{"formula": "CsF", "case": "isolated sheet, on the lattice of TlF", "xc": "HSE06@PBE", "electron affinity χ [eV]": 0.6}
{"formula": "SnHfSe4", "case": "isolated sheet", "xc": "HSE06 hybrid DFT", "remark": "doubtful: the step to a band edge, which was taken from another method's bands, may not hold here", "electron affinity χ [eV]": 6.1}
{"formula": "ZnSn2O3", "case": "isolated sheet", "xc": "vdW-DF-C09", "remark": "doubtful: it relaxed to a cell whose proportions differ from the given one's by over 8%", "electron affinity χ [eV]": 2.6}
{"formula": "Sn3Se4S2", "case": "isolated sheet", "xc": "HSE06@PBE", "electron affinity χ [eV]": 5.0}
{"formula": "SnZnTe2", "case": "sheet", "xc": "PBE0@PBE", "remark": "doubtful", "electron affinity χ [eV]": 4.1}
{"formula": "WO2", "case": "isolated sheet", "xc": "DFT (PBE)", "electron affinity χ [eV]": 5.0}
{"formula": "WS2", "case": "sheet, +3.2% uniaxial strain in its plane, at right angles to a shortest lattice vector, other dimensions held", "xc": "HSE06@PBE", "electron affinity χ [eV]": 3.9}
{"formula": "ZrHfSeS3O2", "case": "isolated sheet, -1% biaxial strain in its plane", "xc": "DFT-LDA", "remark": "doubtful", "electron affinity χ [eV]": 4.4}
{"formula": "SnMg2Br6", "case": "isolated sheet", "xc": "DFT (PBE)", "electron affinity χ [eV]": 3.4}
{"formula": "Ga6Te3Se2S", "case": "isolated sheet, +3% uniaxial strain along a shortest lattice vector", "xc": "DFT (PBE)", "remark": "doubtful", "electron affinity χ [eV]": 4.6}
{"formula": "Bi2OTe2", "case": "isolated sheet", "xc": "HSE06@PBE", "electron affinity χ [eV]": 4.4}
{"formula": "As6SSe4Te4", "case": "isolated sheet", "xc": "LAK", "remark": "doubtful", "electron affinity χ [eV]": 4.1}
{"formula": "Bi2OSe2", "case": "isolated sheet", "xc": "HSE06 hybrid DFT", "electron affinity χ [eV]": 4.2}
{"formula": "SnHf3S8", "case": "isolated sheet", "xc": "optB86b-vdW", "electron affinity χ [eV]": 6.5}
{"formula": "WSeTe", "case": "isolated sheet", "xc": "DFT (PBEsol)", "remark": "doubtful", "electron affinity χ [eV]": 3.2}
{"formula": "PtSSe", "case": "isolated sheet", "xc": "r2SCAN meta-GGA", "remark": "doubtful", "electron affinity χ [eV]": 4.9}